{"compound": "α-cristobalite SiO2(101) slab with single (Q3) silanols at a coverage of 4.9 nm⁻²", "system": "Cl atom (in BClHO; bonded to B) of the adsorbed product of the step O-BCl2* + H2O → O-BCl(OH)* + HCl (earlier: BCl3 binds at O-H and loses Cl as HCl), at a coverage of 0.61/nm²", "method": "r²SCAN on r²SCAN+rVV10 geometries", "remark": "the product may have lower forms", "ground-state QTAIM charge of Cl [e]": -0.72, "Q_Bader of Cl (final state, incl. core-hole charge) [e]": 0.07, "Bader electrons gained by the adsorbate upon core-hole creation (overestimates the charge transfer)": 0.14}